First-principles data

Within r2SCAN, Mo migration along the hcp Ru (10-12)[1-210] symmetric tilt GB (remark: this method missed its lab check) is found to have a ΔE_sub of Mo relative to the most stable Mo state there of 0.00 eV and an energy of substitutional Mo paired with an Ru-site vacancy, relative to the lowest-energy Mo state there of 1.61 eV.